Simulation summary

Calculations on Fe3Ir (space group P4/mmm) with PET-OMat-S (machine-learned potential) yield a VRH shear modulus G of 85.91 GPa, an aggregate Young's modulus Y (VRH) of 222.5 GPa, an elastic stiffness c11 of 316.6 GPa, an elastic stiffness c12 of 76.61 GPa, an elastic stiffness c13 of 144.7 GPa and an elastic stiffness c33 of 261.1 GPa.
With SevenNet-l3i5 (machine-learned potential), we obtain for CrMo2Si2C5 (space group P3m1) (remark: doubtful: it relaxed to a cell whose proportions differ from the given one's by over 8%) a lowest q = 0 optical phonon frequency ν_opt (minus sign if imaginary) of -62.24 cm-1.